Computed values

We ran PET-OMAD-S (machine-learned potential) on Sn4C2TeSe in P-6m2 (at 3 GPa) and found that its average volume per atom is 19.1 Å³/atom.
When BaTaO3 in Pm-3m is calculated with r2SCAN, the average volume per atom is 13.7 Å³/atom.
When PtN2O2 in R-3m (+1.2% uniaxial strain along [1-100]) is calculated with MACE-MPA-0+D3(BJ) (machine-learned potential) (remark: doubtful: it relaxed to a cell whose proportions differ from the given one's by over 8%), the average volume per atom is 14.8 Å³/atom.
We ran r2SCAN on Mg2Hg2SSe3 in P3m1 and found that its average volume per atom is 27.0 Å³/atom.